DFT results

compound	symmetry	case	method	remark	¹⁷⁷Hf principal hyperfine coupling constant (smallest in magnitude) [MHz]	¹⁷⁷Hf HFC principal value Aii (second largest in magnitude) [MHz]	hafnium-177 hyperfine interaction tensor eigenvalue farthest from zero [MHz]
monoclinic HfO2	P21/c	P on O's site, charge 0, spin 1/2, on the O site with 3 Hf at a mean 2.08 Å, about C1 symmetry, nucleus: Hf with 6 O at 2.06 to 2.28 Å and 1 P at 2.45 Å, 2.45 Å from the atom with the most spin	HSE06	this charge is never the stable one; the isotropic part lacks core polarization	67.8	68.8	90.3